Simulation summary

Within rev-vdW-DF2, an ordered monolayer of the phosphonic acid C8H19O3P (R-PO(OH)2 → RPO3H* + ½ H2, R = octyl) on bare ZrN(100) (3.82 molecules per nm², 2 per cell) (remark: this kind of calculation missed its lab check; such tilts were far too large) is found to have an average angle between the molecular tails and the surface normal of 48.5 degrees. The band of the Si-N stretch of NH2 bonded to Si (mixed with the motion of the slab's own bonds; 4 modes per cell) at the reacting site before the step N-H* + Hf(MeCp)2Me(OMe) → N-Hf(MeCp)2(OMe)* + CH4 on β-Si3N4(0001) with 6.0 NH2 and 6.0 NH per nm² (1.5 nm² cell) was studied in rev-vdW-DF2 (remark: such values missed their lab check in r2SCAN+rVV10), where its harmonic freq. (intensity-weighted avg.) equals 810 cm⁻¹.